Task: estimate the HISS+SOC result for the (100) CaLa2Pt2 surface [P4/mbm] (d_slab = 7.9 Å) (remark: doubtful: it includes the strain energy of another functional's geometry).
Answer: surface energy per unit area 0.70 J/m2

Q: What does DFT-r2SCAN give for Ga2Mg5Bi [I4/mmm]?
A: The calculated band gap is 0.00 eV.

Q: What does rVV10 give for a two-dimensional (2D) nanosheet of Hf3S8Ti [R-3m] (number of layers: 3)?
A: The electron affinity χ is 5.74 eV.

Q: What does DFT-HSE06 give for the (100) Mg3Ru surface [I4/mmm] (d_slab = 4.1 Å)?
A: The electronic density of states near the Fermi level (within about 0.2 eV) is 0.546 states/eV per atom.